## monoclinic Ca2PbBr6 (space group No. 12), biaxially strained by +2.4% in the (001) plane
evGW0@PBEsol results
calculated smallest direct gap: 5.066 eV

## orthorhombic BaNiRuGe2 (space group No. 22)
r²SCAN results
volume: 20.8 Å³/atom